First-principles data

rev-vdW-DF2 run on cyclo[CH2CH2CH2CH2CH2CH2] adsorbed on Mo/Si-terminated tetragonal MoSi2(110) finished: shortest interfacial H–Mo bond, adsorbate H to surface Mo = 2.09 Å, C–C bond distance in the adsorbate = 1.53 Å